Compound	Space group	System	Theory	Remark	Result
RuAl (ruthenium aluminide)	Pm3̄m	unsupported Ø 0.57 nm nanowire with [111] axial orientation, made, 10 atoms per repeat, as Al5Ru5	RPBE on rescaled r2SCAN geometries	-	density of states at the Fermi level 0.969 states/(eV atom)
HfO2/SiO2 on Si(001) (model 2)	-	Si dangling bond (backed by two Si and one O) (charge 0; spin moment 1 μB; 0.6 Å into the Si from the Si/SiO2 interface at the channel's upper face; nearest its centre are Si at 0.0 Å, O at 1.7 Å and Si at 2.3 Å) in a stack	PBEsol on HSE06 geometries	atoms' shifts narrowly missed their lab check; one small model of the interface	initial-state Si 2p binding-energy shift caused by the defect (one atom 0.0 Å from the defect's centre) 0.09 eV; initial-state O 1s binding-energy shift caused by the defect (one atom 1.7 Å from the defect's centre) 0.08 eV; initial-state Si 2p binding-energy shift caused by the defect (mean over 2 atoms 2.3 Å from the defect's centre) 0.06 eV; initial-state Si 2p binding-energy shift caused by the defect (one atom 3.2 Å from the defect's centre) 0.02 eV; initial-state Si 2p binding-energy shift caused by the defect (one atom 3.6 Å from the defect's centre) 0.02 eV; initial-state Si 2p binding-energy shift caused by the defect (one atom 3.7 Å from the defect's centre) 0.01 eV
Σ53 (6-41)[11-2] symmetric tilt grain boundary in fcc Al	-	-	LAK + Landauer transport	the same calculation in r2SCAN missed its lab check	specific resistance 0.399 fΩ m²; mean electron reflection probability 35.2 %; Landauer conductance per area 0.8826 ×10¹⁵ S/m²
amorphous indium gallium zinc oxide with an atomic ratio of In:Ga:Zn = 2:2:1	-	Ga atom (bonded to 4 O at 1.81 to 1.87 Å) (the higher in coupling of 2 such), defect-free, quenched sample 8	HSE06 on r2SCAN geometries	such values missed their lab check; a learned potential made the glass	quadrupole coupling C_Q of ⁷¹Ga 17.6 MHz
SiMe3Cl adsorbed on a free monolayer of MoS2	-	coverage 0.72 per nm², intact	RPBE-D3//r2SCAN+rVV10	not checked against measurements	adsorption energy (negative if bound) -0.43 eV
aqueous [Si(C2H4NO2)(OH)5]²⁻	-	octahedral, singlet, ligand bound by 1 amine N; ligand, in any protonation state: glycinate	ωB97M-V/SMD//B3LYP-D4 with no outer waters	-	HOMO energy -9.480 eV; LUMO energy (may be a diffuse state) 0.925 eV; continuum solvation energy -869.0 kJ/mol; dipole moment (about the center of mass) 9.31 D
5-layer stack of WSe2 in AbA BcB AbA BaB CbC stacking	-	sites lettered from the bottom, anions in capitals	r2SCAN+rVV10	-	lattice constant (fixed at the lone layer's) 3.303 Å
Pb₂ZrTiO₆ (PZT 50/50)	R3m	Sb substitutional on Pb (SbPb), on the 3a site with 9 O neighbours at a mean 2.77 Å	DD-RSH-CAM	this charge state isn't settled	distance from the Sb atom to its nearest neighbour, O (charge +3) 1.93 Å; displacement of the Sb atom from the lattice site (charge +3) 0.64 Å; distance from the Sb atom to its nearest neighbour, O (charge +1) 1.99 Å; displacement of the Sb atom from the lattice site (charge +1) 0.38 Å; distance from the Sb atom to its nearest neighbour, O (charge 0) 1.99 Å; displacement of the Sb atom from the lattice site (charge 0) 0.35 Å
SiH2Br2 adsorbed on hydroxylated α-Al2O3(0001), with 15.3 bridging OH per nm²	-	coverage 0.73 per nm², intact	rev-vdW-DF2//r2SCAN+rVV10	not checked against measurements	adsorption energy (negative if bound) -0.62 eV
clean Mo(110)	-	reaction TaCl5 → TaCl4* + Cl* at a full inhibitor layer of butanethiol (bound by BuSH → C4H9S* + ½ H2; 5.9 per nm²), 1.54 nm² cell, gas at 10 Pa	transition-state theory on r2SCAN+rVV10	not checked against measurements; from a constrained structure, not a true saddle; its electronic state is in doubt; the final products' energy is unknown; the inhibitors move aside, over an unknown barrier; the top may be a constrained point on the way into the layer; with estimated vibrations	log10 of the net rate per site in s⁻¹, ignoring competing reactions (250 °C) -24.7; log10 of the net rate per site in s⁻¹, ignoring competing reactions (400 °C) -19.4; log10 of the net rate per site in s⁻¹, ignoring competing reactions (550 °C) -16.0
bare, unpassivated NiSi(010) (space group No. 62, Pnma setting, b shortest)	-	surface Si atom (bonded to 4 Ni and Si, and to C of the adsorbate; 0.1 Å above the adsorbate-free surface's top heavy atom) beside reacted acetic acid (split into C2H3O (on Ni and Si) and OH (on Si)), coverage 0.89 per nm²	r2SCAN on r2SCAN+rVV10 geometries	the thin slab distorts; the surface is metastable, as it has a lower form; other products may be lower	Bader charge of Si (ground state) 1.02 e; Bader charge of Si (with the core hole, counting its charge) 0.18 e
organosilicate glass (SiCOH) with CH3/Si = 2/3 (Si₂₇C₁₈O₄₅H₅₄ model)	-	reaction Si-O + HF → Si-F + H-O of one molecule with one Si-O bond, at one 1.64 Å bond picked for a low transition state, with the attacked Si bonded to 3 O and 1 C, and the leaving O to 2 Si at an angle of 127° to the bond, in the product	r2SCAN+rVV10	the glass is a bond-switching model	distance from the attacked Si to the leaving O 3.81 Å; distance from the attacked Si to the molecule's F 1.62 Å; distance from the molecule's F to the transferred H 1.77 Å; distance from the leaving O to the transferred H 0.97 Å